DFT (r2SCAN) run on W replacing Ni at the Σ11 (113)[11̄0] STGB in fluorite-structure NiSi₂, site of lowest segregation energy, one solute atom per 0.72 nm² finished: distance from the W solute to the nearest Si atom = 2.49 angstrom, net Bader charge of the W solute = 0.03 e, volume of the Voronoi polyhedron around the W solute = 14.3 Å^3